Calculated properties

| Formula | Space group | Case | Method | Remark | Result |
|---|---|---|---|---|---|
| amorphous In-Zn oxide (In:Zn = 1:1) | - | O atom (bonded to 2 In and 1 Zn; to 2 In and 2 Zn without the defect; 2.83 Å from the defect) at an O vacancy holding one H (charge +1; as H on metal; the missing O was bonded to 3 In and 1 Zn; nearest metals Zn at 1.8 Å, In at 2.2 Å, In at 2.3 Å, In at 2.8 Å and In at 2.9 Å) | LAK on r2SCAN geometries | such values missed their lab check; a learned potential made the glass | ¹⁷O quadrupole coupling constant (C_Q) -4.57 MHz |
| one N2 molecule on free-standing graphene with a divacancy | - | - | rev-vdW-DF2 on r2SCAN+rVV10 geometries | r2SCAN+rVV10 missed its lab check on the few such cases measured; the molecule can also react with the sheet | adsorption energy E$_{ads}$ in the physisorbed state (negative when bound) -0.123 eV |
| single In adatom on the Ag(100) surface | - | - | transition-state theory on RPBE with r2SCAN+rVV10's prefactor | the same calculation in r2SCAN+rVV10 missed its lab check on barriers | k$_{hop}$ per path along the easiest direction (T = 25 °C) 4e+08 s⁻¹; k$_{hop}$ per path along the easiest direction (T = 100 °C) 2.3e+09 s⁻¹; k$_{hop}$ per path along the easiest direction (T = 250 °C) 1.6e+10 s⁻¹; k$_{hop}$ per path along the easiest direction (T = 400 °C) 4.9e+10 s⁻¹ |
| layered hexagonal AlN kept flat, O substituting on 6.25% of the anion sites, with vacancies on 2.08% of the cation sites compensating | - | clamped to the wurtzite phase's (0001) plane at +2% biaxial strain, Al47N45O3 cell | r2SCAN+rVV10 | not checked against measurements | a lattice parameter 3.166 Å; lattice parameter c 4.279 Å |
| Pt$_{2}$Si (diplatinum silicide) | I4/mmm | under (011)[11$\bar{1}$] shear, all other stress components relaxed | r²SCAN | - | initial shear modulus 67 GPa |
| reaction N2H4* → 2 NH2* on Ir(111) precovered with 1.9 hfac per nm² | - | 1.61 nm² cell, hfac: hexafluoroacetylacetonate | RPBE//rev-vdW-DF2 | not checked against measurements; the layer rearranges into a higher form than its reference, and a lower one may exist | energy change of the surface reaction, each species adsorbed on its own -0.37 eV |
| AlH$_{2}$I* → AlHI* + H* step on a η2-CuAl(001) slab with Al/Cu termination, Miller indices referred to axes b < c < a | - | - | r2SCAN+rVV10//rev-vdW-DF2 | the same calculation in rev-vdW-DF2 missed its lab check; a lower path, on which other bonds change too, may exist; the barrier may be too low, as DFT didn't follow the whole path | energy barrier for the surface reaction from the adsorbed initial state 0.80 eV; E$_{a}$,app (from the gas-phase reactant) -1.66 eV |
| N interface diffusion at the Cu(111) ∥ TaN(0001) CSL interface (WC-type TaN, Ta termination) | - | 4:3 coincidence cell, rotation angle 30°, TaN strained by -0.6% and -0.6% | PBEsol | the same calculation in r2SCAN missed its lab check; an idealized interface | segregation energy from the energetically most favorable site in bulk copper (negative if exothermic) -2.71 eV |
| 4H-SiC | P63mc | interstitial Mo, 4H polytype, charge +2, spin 1, about Cs symmetry, nucleus: Si with 4 C at 1.76 to 2.04 Å and 1 Mo at 2.24 Å, 2.24 Å from the atom with the most spin, mean of 2 alike | r2SCAN on HSE06 geometries | the ground state is unsure | spin-up minus spin-down electron count in the atom's Voronoi cell 0.045 electrons |
| bare Co(0001) | - | ordered monolayer of the phosphonic acid C6H6F9O3P (R-PO(OH)2 → RPO3H* + ½ H2, R = 1H,1H,2H,2H-perfluorohexyl), 3.81 molecules per nm², 2 per cell | rev-vdW-DF2 | - | count of tail torsion angles in the gauche state 0 per cell; average number of bonds to the surface 3 per molecule; mean bond length between adsorbate O and surface Co 2.13 Å |
| SiH$_{3}$SiH$_{2}$ adsorbate on the Si-terminated (011) surface of IrSi (axis setting b < a < c) precovered with 8.9 Cl atoms per nm² | - | surface cell area 1.57 nm² | r2SCAN+rVV10//rev-vdW-DF2 | the same calculation in rev-vdW-DF2 missed its lab check on clean surfaces | E$_{f}$ (vs. SiH$_{4}$(g), H$_{2}$(g)) -1.44 eV |
| rearranged amorphous InGaZnO$_{4}$ with OH, then modified by replacing OH with F (1.7 per nm²) | - | recoil ejection of F from the surface, F bonded to 1 surface In atom and 0.55 Å lower than the highest atom, initial velocity along the outward normal, 1.16 nm² supercell, T = 0 K | PBEsol on r2SCAN geometries | not checked against measurements; a learned potential made the glass | vertical dissociation energy for removing a neutral fluorine atom at fixed geometry 5.25 eV |
| F-43m AlP with [C_P] = 1.5×10²¹ cm⁻³ (6.25% of P sites) | - | neutral dopants on a regular lattice, r2SCAN cell of the dopant-free crystal, SOC off | HSE06 on r2SCAN geometries | not checked against measurements | p/N$_{A}$ 1; calculated intrinsic band gap of the host material 2.284 eV |
| monoclinic ZrO$_{2}$($\bar{1}$11) with a bridging hydroxyl coverage of 4.5 OH/nm² | - | reaction O-H* + TaCl5 → O-TaCl4* + HCl (first ligand exchange), 1.33 nm² surface cell | HSE06-D3(BJ)//r2SCAN+rVV10 | r2SCAN+rVV10 missed its lab check on barriers; the saddle covers only part of the step | E$_{TS}$ − E(separated reactants) -2.61 eV; overall kinetic barrier for reaction and desorption (largest cumulative climb between any state and a later one) 1.19 eV |
| zinc-blende InP | F-43m | O on P's site next to S on P's site, charge +1, spin 1/2, about Cs symmetry, nucleus: O with 4 In at 2.30 to 2.31 Å, part of the defect, 2.31 Å from the atom with the most spin | HSE06 | this charge is never the stable one | oxygen-17 hyperfine interaction tensor eigenvalue closest to zero -336 MHz; ¹⁷O principal hyperfine coupling constant (middle by magnitude) -336 MHz; ¹⁷O HFC principal value A$_{ii}$ (greatest in magnitude) -340 MHz; core-polarization contribution to the ¹⁷O isotropic hyperfine coupling constant -11.0 MHz |
| t-phase HfO$_{2}$ (space group P42/nmc) with 9.38 cation% La and 9.38 cation% V | - | zero external stress, random alloy modelled by one Hf$_{26}$La$_{3}$V$_{3}$O$_{64}$ SQS | r2SCAN+rVV10 | this method missed its lab check; the tetragonal cell is distorted, and is tetragonal only on average | mean static relative permittivity at constant strain 33.6; minimum principal static dielectric constant (clamped, constant strain) 23.5; median principal value of the static relative permittivity tensor, constant strain 36.2; largest principal low-frequency dielectric constant, clamped (fixed strain) 41.0 |
| elimination of one CH$_{3}$CH(CH$_{2}$)CH$_{3}$ ligand from surface-bound Al(CH$_{3}$CH(CH$_{2}$)CH$_{3}$)2(ethylcyclopentadienyl), leaving Al(CH$_{3}$CH(CH$_{2}$)CH$_{3}$)(ethylcyclopentadienyl)* and CH$_{3}$CH(CH$_{2}$)CH$_{3}$* on the Al/Co-terminated (110) face of CoAl | - | - | harmonic transition-state theory on r2SCAN+rVV10//rev-vdW-DF2 | the same calculation in rev-vdW-DF2 missed its lab check on barriers; the program warned about an electronic state; an adsorbate's ring lies on the surface, and has nearly left its metal; the slab's lower magnetic state isn't used | log10 k$_{fwd}$ (s⁻¹) at 200 °C 9.6; log10 k$_{fwd}$ (s⁻¹) at 300 °C 10.1; log10 k$_{fwd}$ (s⁻¹) at 400 °C 10.5; log10 of the reverse rate constant in s⁻¹ at 300 °C, per site at unit coverages 3.9 |
| the reaction MoO2(acac)2* → MoO2(acac)* + acac* on Mo(110) precovered with 4.6 H per nm² | - | 1.75 nm² cell, acac: acetylacetonate | harmonic transition-state theory on RPBE//rev-vdW-DF2 | an adsorbed state may be short-lived; the barrier may be too high, as the path starts above the reactants' lowest state; only an estimate, as no saddle converged; may be too fast, as any rise to the separated fragments isn't counted; further bonds break past the saddle | log10 k$_{fwd}$ (s⁻¹) at 200 °C 3.9; log10 k$_{fwd}$ (s⁻¹) at 300 °C 5.5; log10 k$_{fwd}$ (s⁻¹) at 400 °C 6.7 |
| RP-structured Ba$_{3}$Hf$_{2}$O$_{7}$ | - | (001) film at -2% biaxial strain, space group Ccce, the ideal Ruddlesden-Popper cell's axes a ≤ b, single domain at 0 K and fixed strain | PBEsol | not checked against measurements | relative permittivity normal to the film between −1 and +1 MV/cm 25.4; out-of-plane ΔP at 1 MV/cm 2.16 μC/cm²; out-of-plane energy storage density at 1 MV/cm 1.08 J/cm³ |
| intermediate of the gas-phase ligand exchange Cu(hfac)(cod) + AlH3 → CuH(cod) + AlH2(hfac) | - | singlet, with both the old and the new bonds; cod: 1,5-cyclooctadiene, hfac: hexafluoroacetylacetonate | ωB97X-D3(BJ) | - | distance between the Cu and O atoms whose bond is broken in the reaction 2.05 Å; Cu-O Mayer bond order (bond broken by the reaction) 0.29; distance between the Al and H atoms whose bond is broken in the reaction 1.70 Å; Al-H Mayer bond order (bond broken by the reaction) 0.53; copper–hydrogen distance for the bond that the reaction forms 1.62 Å; Mayer bond order of the Cu–H bond formed in the reaction 0.46 |
| adsorbate-free β-Si$_{3}$N$_{4}$(0001) | - | Hf atom (bonded to 4 N, and to 3 N of the surface) of intact adsorbed Hf(NEtMe)4, surface coverage 0.67 nm⁻² | PBEsol ΔSCF on r2SCAN+rVV10 geometries | not checked against measurements; the surface is metastable, as it has a lower form; partly dissociated, with a bond stretched by over 18%; less sure, as electrons probably drifted into a level that the hole pulls down; less sure for a transition metal in a compound | Hf 4f7/2 core-level shift (CLS) referenced to Hf coordinated by 4 N in the free Hf(NEtMe)4 molecule 1.89 eV |
| aqueous Y-O scission with HF as the etching species (YCl$_{2}$(H$_{2}$O)-OY(OH)$_{2}$(H$_{2}$O) cluster for Y$_{2}$O$_{3}$) | - | extra explicit H2O: 3, etchant: 1 mol/L, path: alternative to lowest found, mechanism: metal binds incoming group first | ωB97M-V/C-PCM//B3LYP-D4 | this method missed its lab check; the metal has fewer neighbors than in many solids, so may react far more easily than its film; the metal may hold too few waters; ωB97M-V's barriers on metals are below measured ones; forms with a further bridge, which can be much lower, were left out | ΔG‡ at 25 °C (maximum rise in G from the reactants or any prior minimum) 99.1 kJ mol⁻¹ |
| a Ga vacancy with added 3 H near the interface of amorphous Al2O3 on amorphous InGaZnO4 | - | 2.2 Å into the amorphous InGaZnO4 from interface 1 | HSE06 | one site in one model; includes a wider rearrangement of the stack; an unsure charge correction; not checked against measurements | E$_{B}$ (bound if positive) relative to 3 separate interstitial H atoms at 4.7 Å in a-InGaZnO$_{4}$, for E$_{F}$ = E$_{VBM}$(a-InGaZnO$_{4}$) -3.38 eV |
| gaseous SiH2Ph | - | name: dihydrido(phenyl)silicon | binary-encounter-Bethe (BEB) theory on G0W0 levels//ωB97X-D3(BJ) | not checked against measurements | total electron-impact ionization cross section at 8 eV 0.0405 Å²; total electron-impact ionization cross section at 10 eV 0.523 Å²; total electron-impact ionization cross section at 12 eV 1.53 Å²; total electron-impact ionization cross section at 15 eV 3.76 Å²; total electron-impact ionization cross section at 20 eV 7.87 Å²; total electron-impact ionization cross section at 30 eV 13.6 Å² |
| amorphous gallium zinc oxide with an atomic Ga:Zn ratio of 2:1 | - | O atom (bonded to 2 Ga and 1 Zn; 2.87 Å from the defect) at an O vacancy holding two H (charge +2; as one H on metal and a hydroxyl; the missing O was bonded to 2 Ga and 1 Zn; nearest metals Ga at 1.7 Å, Zn at 2.0 Å, Ga at 2.5 Å, Zn at 2.9 Å and Ga at 3.1 Å) | r²SCAN | not checked against measurements; a learned potential made the glass; includes a lasting rearrangement of the glass; without the cell's charged background, about 0.2 eV higher per unit of positive charge; with the core hole its sign may differ | O 1s binding energy shift without final-state effects, relative to the O average in the defect-free film -0.37 eV; O 1s BE shift (initial state only, same atom, defective minus pristine) -0.03 eV |
| OH-terminated monoclinic HfO$_{2}$(001) (7.6 bridging OH nm⁻²) | - | band of the antisymmetric Hf-O stretch of OH bonded to two Hf (mixed with the bend of OH bonded to two Hf; one mode per cell) at the reacting site after the step O-H* + (O)2HfCl2* → (O)3HfCl* + HCl (earlier: HfCl4 binds at O-H and loses Cl as HCl, then the grafted group loses Cl as HCl to another O-H; one surface proton had also moved), cell area 1.1 nm² | PBEsol | such values missed their lab check in r2SCAN+rVV10; the product may have lower forms; less sure, as it couples to atoms that were held | harmonic vibrational wavenumber ν̃ 539 1/cm |
| GaAs (gallium arsenide) | F$\bar{4}$3m | ordered alloy with N substituting for 1 of 8 As atoms, modeled as electrically neutral Ga$_{8}$As$_{7}$N in a F$\bar{4}$3m cell | PBEsol | - | average lattice constant a (per host unit cell) 5.522 Å |
| clean CoSi$_{2}$(111) surface with Si–Co–Si trilayer termination | - | Si atom (bonded to 3 H and N) of intact adsorbed SiH3(NMe2), surface coverage 0.91 nm⁻² | r2SCAN ΔSCF on r2SCAN+rVV10 geometries | its lab check passed, but had no case like this; at best metastable, as a reacted form is lower | Si 2p3/2 binding energy (referenced to the Fermi level, calibrated to one measured line) 101.28 eV; Si 2p3/2 core-level shift with respect to the substrate line 1.89 eV; Si 2p3/2 XPS shift due to initial-state effects, measured from the substrate's own peak 0.42 eV; final-state relaxation term in BE(Si 2p3/2) − BE(substrate Si 2p3/2) 1.47 eV |
| β-ZrF$_{4}$(100) with one added ZrF$_{4}$ unit | - | ligand transfer F* + Sn(acac)2 → acac* + SnF(acac), which hands acac to the added Zr atom (originally bonded to 6 F), 1.54 nm² surface cell | r2SCAN+rVV10 | not checked against measurements | ΔE (separated reactants → separated products, most stable surface structure found) -1.08 eV |
| ordered Hf$_{0.5}$Zr$_{0.5}$O$_{2}$ | Pc | scandium substitutional on hafnium next to a scandium substitutional on hafnium (Sc$_{Hf}$–Sc$_{Hf}$), polar orthorhombic phase, Hf and Zr in alternate (001) planes, charge 0, atom: Sc with 7 O at 2.02 to 2.26 Å, part of the defect | PBEsol ΔSCF on r2SCAN geometries | such values missed their lab check, which had only other elements | Sc 2p binding energy minus that of scandium substituting for hafnium in charge state -1 -0.04 eV |
| unpassivated (110) face of rutile-structured SnO$_{2}$ | - | ordered monolayer of the sulfonic acid C10H5F17O3S (R-SO3H → RSO3* + H*, R = 1H,1H,2H,2H-perfluorodecyl, H* on a surface anion), grafting density 1.86 molecules/nm², 2 per simulation cell | rev-vdW-DF2 | this kind of calculation missed its lab check; sensitive to the slab's thickness; such changes were mostly too negative | ΔΦ (vacuum level shift, no band bending) -0.76 eV |
| BN (boron nitride) | F$\bar{4}$3m | undissociated screw dislocation with interstitial Mg at its core,, Burgers vector 1/2⟨110⟩, line along ⟨110⟩, lowest-energy core found, one defect per 10.2 Å of dislocation line | r²SCAN | this method missed its lab check in Si | segregation energy to the dislocation with E$_{F}$ at VBM + 1.66 eV, sign chosen so that positive means attraction 6.39 eV; segregation energy to the dislocation with E$_{F}$ at VBM + 3.68 eV, sign chosen so that positive means attraction 8.47 eV |